Computed values

| compound | case | method | remark | overall ESR hyperfine broadening from In, Ga and H nuclei (standard deviation σ) [mT] | standard deviation of the full EPR spectrum due to In, Ga and H hyperfine splittings excluding the largest-contributing nucleus [mT] | spin PR (fraction of the ~170-atom supercell) |
|---|---|---|---|---|---|---|
| amorphous indium gallium zinc oxide with an atomic ratio of In:Ga:Zn = 3:1:2 | O vacancy (charge +1; the missing O was bonded to 2 In and 1 Ga; nearest metals In at 1.9 Å, In at 2.1 Å, Ga at 2.3 Å, In at 3.3 Å and In at 3.7 Å) | r2SCAN meta-GGA | not checked against measurements; a learned potential made the glass; it may ionize in a larger cell; this form is never the stable one in HSE06 | 192.5 | 101.3 | 0.068 |